DFT results

formula  system  functional  remark  thermochemical threshold energy at 0 K [eV]
the gas-phase dissociative ionization e⁻ + AlMe(NMe2)2 → AlMe(NMe2)⁺ + NMe2 + 2 e⁻  -  r2SCAN-D4//ωB97X-D3(BJ)  not checked against measurements  9.98
gas-phase dissociative ionization e⁻ + InCl2(OMe) → InCl2 + OCH3⁺ (rearranged) + 2 e⁻  -  ωB97M-V//ωB97X-D3(BJ)  not checked against measurements  10.01
gas-phase dissociative ionization e⁻ + InMe(NHMe) → In(NHMe) + CH3⁺ + 2 e⁻  -  ωB97M-V//ωB97X-D3(BJ)  not checked against measurements  10.59
gas-phase ion-pair formation e⁻ + AsH2(OEt) → AsH(OEt)⁺ + H⁻ + e⁻  -  PBE0-D3(BJ)//ωB97X-D3(BJ)  not checked against measurements  10.13
gas-phase ion-pair formation e⁻ + MoCpH(CO)2 → MoCpH(CO)⁻ + CO⁺ + e⁻  -  B2GP-PLYP-D3(BJ)//ωB97X-D3(BJ)  not checked against measurements; a ground state's spin is unsure  14.83
the gas-phase dissociative ionization e⁻ + WHF4 → WHF3 + F⁺ + 2 e⁻  -  CCSD(T)//ωB97X-D3(BJ)  not checked against measurements  22.21
gas-phase dissociative ionization e⁻ + MeCHO → CH3CO + H⁺ + 2 e⁻  parent molecule: acetaldehyde  CCSD(T)//ωB97X-D3(BJ)  -  17.38
the gas-phase dissociative electron attachment e⁻ + AsBr → As + Br⁻  -  r2SCAN-D4//ωB97X-D3(BJ)  not checked against measurements  -0.51
gas-phase dissociative electron attachment e⁻ + GaCpCl2 → GaCl2 + Cp⁻  -  B2GP-PLYP-D3(BJ)//ωB97X-D3(BJ)  not checked against measurements  0.91
the gas-phase dissociative ionization e⁻ + GeF2(OH)2 → GeF2(OH)⁺ + OH + 2 e⁻  -  B2GP-PLYP-D3(BJ)//ωB97X-D3(BJ)  not checked against measurements  13.63
process e⁻ + AlH(OH)$_2$ → AlH(OH) + OH⁻ (dissociative attachment, gas phase)  -  ωB97M-V//ωB97X-D3(BJ)  not checked against measurements  3.88
gas-phase dissociative ionization e⁻ + Zn(OiPr)2 → Zn(OiPr)⁺ + OiPr + 2 e⁻  -  r2SCAN-D4//ωB97X-D3(BJ)  not checked against measurements  11.58
gas-phase DEA channel AgCl(NH$_3$) + e⁻ → Ag(NH$_3$)⁻ (as loosely bound fragments) + Cl  -  B2GP-PLYP-D3(BJ)//ωB97X-D3(BJ)  not checked against measurements  3.02
gas-phase dissociative ionization e⁻ + GeMeF → GeF + CH3⁺ + 2 e⁻  -  PBE0-D3(BJ)//ωB97X-D3(BJ)  not checked against measurements  12.72
the gas-phase dissociative electron attachment e⁻ + Se(NH2)2 → Se(NH2) + NH2⁻  -  PBE0-D3(BJ)//ωB97X-D3(BJ)  not checked against measurements  1.72
gas-phase dissociative ionization e⁻ + NiF(dmap) → Ni(dmap)⁺ + F + 2 e⁻  dmap: 1-dimethylamino-2-propoxo  r2SCAN-D4//ωB97X-D3(BJ)  not checked against measurements  11.67
As(SH)⁻ + SH channel of dissociative attachment to As(SH)$_2$ in the gas phase  -  CCSD(T)//ωB97X-D3(BJ)  not checked against measurements  1.16
Br⁺ fragment ion production via e⁻ + CrBr$_4$ → CrBr$_3$ + Br⁺ + 2e⁻ in the gas phase  -  B2GP-PLYP-D3(BJ)//ωB97X-D3(BJ)  not checked against measurements; spin-contaminated  14.02
gas-phase dissociative electron attachment e⁻ + SbH2(iPr) → SbH(iPr)⁻ + H  -  PBE0-D3(BJ)//ωB97X-D3(BJ)  not checked against measurements  1.58
gas-phase dissociative ionization e⁻ + Rh(C5Me5)(CO) → Rh(CO) + C5Me5⁺ + 2 e⁻  -  B2GP-PLYP-D3(BJ)//ωB97X-D3(BJ)  not checked against measurements; a ground state's spin is unsure  10.02
gas-phase dissociative ionization e⁻ + AlMe2(OSiH3) → AlMe2 + SiH3O⁺ (rearranged) + 2 e⁻  -  CCSD(T)//ωB97X-D3(BJ)  not checked against measurements  12.16
gas-phase dissociative electron attachment e⁻ + tBuNHNH2 → NHtBu⁻ + NH2  parent molecule: tert-butylhydrazine  ωB97M-V//ωB97X-D3(BJ)  not checked against measurements  2.00
gas-phase dissociative electron attachment e⁻ + SiF3(dmae) → SiF3⁻ + dmae  dmae: 2-dimethylaminoethoxo  ωB97M-V//ωB97X-D3(BJ)  not checked against measurements  3.10
gas-phase dissociative ionization e⁻ + SiMe(NH2)2 → Si(NH2)2⁺ + CH3 + 2 e⁻  -  r2SCAN-D4//ωB97X-D3(BJ)  not checked against measurements  9.68